{"compound": "m-hafnium(IV) oxide", "system": "La-for-Hf substitution, charge 0, spin 1/2, about C1 symmetry, nucleus: Hf with 7 O at 2.03 to 2.22 Å, 3.12 Å from the atom with the most spin", "method": "PBEsol on HSE06 geometries", "remark": "the isotropic part lacks core polarization", "isotropic ¹⁷⁷Hf hyperfine coupling a [MHz]": -6.70, "axial ¹⁷⁷Hf hyperfine coupling b (A∥ = a + 2b) [MHz]": -0.23}